First-principles data

Within HSE03, an Al-for-Ga substitution (4-fold site) in SrFeGa$_4$ [Pmma, #51] (1 in 16) is found to have a density of states within about 0.4 eV of the Fermi energy of 0.318 states/eV per atom, a degree of spin polarisation around E$_F$ of -21.73 % and a largest on-site spin moment of 2.538 Bohr magnetons.
Within PET-OMat-S+D3(BJ) (machine-learned potential), Rb$_2$TiBrCl$_5$ [I4mm, #107] is found to have a bulk elastic modulus of 15 GPa.
A 2D form of ordered In$_{0.25}$Ga$_{0.75}$Se [Cm, #8] (1 layer) was studied in HSE06+BSE, where its lowest direct exciton binding energy equals 0.531 eV.
Within BLYP, a (110) slab of TaAu$_2$Cu [P4/mmm, #123] (4.1 Å film) is found to have a density of states within about 0.2 eV of the Fermi energy of 0.782 states/eV per atom.